First-principles data

Task: estimate the r²SCAN+SOC result for TaPd₆Zn (P4/mmm) (at 12 GPa).
Answer: V/N 14.1 Å^3/atom

Task: estimate the PBEsol result for chalcopyrite CdGeP2 (I-42d).
Answer: calculated minimum vertical band gap 0.802 eV
When it is measured, the band gap is 1.8 eV (chalcopyrite, 298 K).

Q: What does r²SCAN+D3(BJ) give for CuBi (Pmma) (+1% biaxial strain in the (001) plane)?
A: The V/N is 21.7 Å^3/atom.

Task: estimate the PBEsol result for Nb₈Mn (I4/mmm).
Answer: V/N 16.7 Å^3/atom